First-principles data

Task: estimate the PBE0-D3(BJ)//ωB97X-D3(BJ) result for the gas-phase ion-pair formation e⁻ + Hf(vinyl)Cl3 → HfCl3⁺ + C2H3⁻ + e⁻ (remark: not checked against measurements).
Answer: thermochemical onset at 0 K 10.88 eV

Task: estimate the r²SCAN-D4//ωB97X-D3(BJ) result for the gas-phase dissociative electron attachment e⁻ + SnH3(NHMe) → SnH2(NHMe) + H⁻ (remark: not checked against measurements).
Answer: thermochemical onset at 0 K 2.18 eV

Task: estimate the B2GP-PLYP-D3(BJ)//ωB97X-D3(BJ) result for the gas-phase dissociative ionization e⁻ + WF5(OtBu) → WF5⁺ + OtBu + 2 e⁻ (remark: not checked against measurements).
Answer: thermochemical onset at 0 K 13.36 eV

Task: estimate the r²SCAN-D4//ωB97X-D3(BJ) result for the gas-phase dissociative ionization e⁻ + (SiMeCl2)2 → CH3SiCl2SiCl2CH2 + H⁺ + 2 e⁻ (parent molecule: 1,1,2,2-tetrachloro-1,2-dimethyldisilane) (remark: not checked against measurements).
Answer: thermochemical onset at 0 K 17.74 eV

Task: estimate the B2GP-PLYP-D3(BJ)//ωB97X-D3(BJ) result for the electron-impact fragmentation of MoSF2 gas into the cation MoF2⁺ and the atomic anion S⁻ (remark: not checked against measurements; spin-contaminated).
Answer: thermochemical onset at 0 K 11.43 eV

Q: What does B2GP-PLYP-D3(BJ)//ωB97X-D3(BJ) give for the gas-phase dissociative ionization e⁻ + Hf(NH2)(NMe2) → Hf(NMe2)⁺ + NH2 + 2 e⁻ (remark: not checked against measurements)?
A: The thermochemical onset at 0 K is 10.26 eV.

Q: What does PBE0-D3(BJ)//ωB97X-D3(BJ) give for electron-impact ion-pair formation from gas-phase MoO2HCl giving rearranged MoO2H⁺ and Cl⁻ (remark: not checked against measurements)?
A: The thermochemical onset at 0 K is 8.87 eV.

Task: estimate the r²SCAN-D4//ωB97X-D3(BJ) result for the gas-phase dissociative electron attachment e⁻ + FeCpMe(CO) → FeMe(CO)⁻ + Cp (remark: not checked against measurements).
Answer: thermochemical onset at 0 K 2.22 eV

Q: What does r²SCAN-D4//ωB97X-D3(BJ) give for the SiH3⁻ + GeH2 fragmentation channel in DEA to gaseous GeH2(SiH3) (remark: not checked against measurements)?
A: The thermochemical onset at 0 K is 0.91 eV.

Q: What does CCSD(T)//ωB97X-D3(BJ) give for the SiH3NSiH2 + H⁻ channel of DEA to gaseous NSi2H6 (parent molecule: disilylaminyl radical) (remark: not checked against measurements)?
A: The thermochemical onset at 0 K is 0.94 eV.

Q: What does B2GP-PLYP-D3(BJ)//ωB97X-D3(BJ) give for the gas-phase dissociative electron attachment e⁻ + GeHMeCl → GeMeCl + H⁻ (remark: not checked against measurements)?
A: The thermochemical onset at 0 K is 1.28 eV.

Task: estimate the ωB97M-V//ωB97X-D3(BJ) result for the gas-phase dissociative ionization e⁻ + MoCl5(NHtBu) → MoCl4(NHtBu)⁺ + Cl + 2 e⁻ (remark: not checked against measurements; the neutral has a lower form).
Answer: thermochemical onset at 0 K 9.59 eV

Q: What does r²SCAN-D4//ωB97X-D3(BJ) give for the gas-phase dissociative electron attachment e⁻ + Ti(OMe) → Ti⁻ + OCH3 (remark: not checked against measurements; a ground state's spin is unsure)?
A: The thermochemical onset at 0 K is 3.70 eV.

Q: What does r²SCAN-D4//ωB97X-D3(BJ) give for the gas-phase dissociative electron attachment e⁻ + Ru(acac)3 → Ru(acac)2⁻ + acac (acac: acetylacetonato) (remark: not checked against measurements)?
A: The thermochemical onset at 0 K is 2.25 eV.

Task: estimate the r²SCAN-D4//ωB97X-D3(BJ) result for the gas-phase dissociative ionization e⁻ + Ir(MeCp)(C2H4) → Ir(MeCp) + C2H4⁺ + 2 e⁻ (remark: not checked against measurements).
Answer: thermochemical onset at 0 K 13.24 eV

Task: estimate the CCSD(T)//ωB97X-D3(BJ) result for the electron-impact fragmentation of AsH2(SH) gas into the cation AsH(SH)⁺ and the atomic anion H⁻ (remark: not checked against measurements).
Answer: thermochemical onset at 0 K 10.18 eV